First-principles data

According to HSE06 on r2SCAN geometries, an In atom (bonded to 4 O at 2.06 to 2.13 Å) in amorphous InGaZnO4 (cooled at 3 K/ps) (defect-free, quenched sample 1) (remark: such values missed their lab check, which had only other elements; a learned potential made the glass; the sign means little, as η is near 1) has a QCC C_Q for In-115 of -205 MHz. According to transition-state theory on optB88-vdW//r2SCAN+rVV10, the reaction O-H* + Ru(cymene)(chd) → O-Ru(chd)(cymene·H)* (Ru(cymene)(chd) = (1,3-cyclohexadiene)(p-cymene)ruthenium) on a-SiO2 (4.1 OH/nm²) (1.45 nm² cell, gas at 10 Pa) (remark: r2SCAN+rVV10 missed its lab check on sticking probabilities; a lower path may exist; one patch of a glass that a learned potential made; the adsorbed and transition states count from slightly different forms of the surface; the reference surface relaxed to a lower form; the slab has a lower form; with estimated vibrations) has a log10 of the forward rate constant from the adsorbed state (s⁻¹) at 250 °C of -0.5.